At the PBEsol on HSE06 geometries level, the N-Li pair (N$_\text{O}$–Li$_\text{i}$) in monoclinic hafnium dioxide (charge -1, spin 1/2, on the O site with 4 Hf at a mean 2.20 Å, about C1 symmetry, nucleus: Hf with 6 O at 2.07 to 2.30 Å, 1 N at 2.16 Å and 1 Li at 2.68 Å, 3.34 Å from the atom with the most spin) (remark: hardly checked against measurements for such a metal; this charge is never the stable one; the orbital term is left out, and may be large; the isotropic part lacks core polarization) shows an isotropic hyperfine coupling constant of ¹⁷⁷Hf of -5.52 MHz and an axial part (A∥ − A$_{iso}$)/2 of the ¹⁷⁷Hf hyperfine tensor of 4.68 MHz.